{"formula": "rocksalt magnesium oxide", "case": "Mg vacancy complexed with a Na-for-Mg substitution, charge 0, spin 3/2, about Cs symmetry, nucleus: Mg with 6 O at 2.00 to 2.22 Å, 4.7 Å from the atom with the most spin", "xc": "PBEsol on HSE06 geometries", "²⁵Mg quadrupolar coupling constant C_Q [MHz]": 1.88, "Voronoi atomic spin population ρ [electrons]": 0.005}